Computed values

| crystal | system | method | theoretical band gap [eV] |
|---|---|---|---|
| ZrS$_{2}$ | isolated sheet, double layer, interlayer rotation 180°, S over a subsurface S site | DFT-r2SCAN | 1.35 |